First-principles data

* Na₄Be₄AsP₃ (space group Imm2): DFT-PBEsol (remark: doubtful) effective mass of electrons 0.55 m0
* PbSiGe2 (space group C2/m): AM05 density of states within about 0.2 eV of the Fermi energy 0.082 states/eV per atom